Calculated properties

| Compound | System | Functional | Remark | Infrared intensity (per cell, field normal to the surface) [km/mol] |
|---|---|---|---|---|
| 2×1 Si(001) surface (clean except at the reaction site) | band of the scissor of SiH2 bonded to Ge and Si (one mode per cell) at the reacting site before the step SiH2* → SiH* + H* (bridging neighbouring atoms of two dimers in one row (Si and Ge)), 2.4 nm² cell | rev-vdW-DF2 | not checked against measurements | 44 |
| OH-terminated α-cristobalite SiO₂(101) with 4.9 single Si-OH groups per nm² | band of the C-N stretch of N bonded to C and Mo (mixed with the skeletal bend at C bonded to three C and N; Mo-N stretch of N bonded to C and Mo; one mode per cell) at the reacting site after the step O-H* + Mo(NtBu)2(NMe2)2 → O-Mo(NtBu)2(NMe2)* + HNMe2, 1.6 nm² cell | rev-vdW-DF2 | not checked against measurements; the product may have lower forms | 4.0 |
| β-Si₃N₄(0001) with 6.0 NH₂/nm² and 6.0 NH/nm² | band of the N-H stretch of hydrogen-bonded NH2 bonded to Mo and Si (one mode per cell) at the reacting site after the step Mo(CO)6 → Mo(CO)5* + CO, 1.5 nm² cell | rev-vdW-DF2 | not checked against measurements; the product may have lower forms | 44 |